DFT results

compound & symmetry & case & functional & ¹¹⁵In nuclear quadrupole coupling constant [MHz] & Voronoi atomic spin population ρ [electrons] \\
\hline
bixbyite indium oxide & No. 206 & substitutional technetium on the indium site (Tc_In), charge +3, spin 1/2, on the In site with 6 O at a mean 2.19 Å, about C2 symmetry, nucleus: In with 6 O at 2.10 to 2.34 Å, 3.4 Å from the atom with the most spin, mean of 2 alike & PBEsol on HSE06 geometries & 139 & 0.012 \\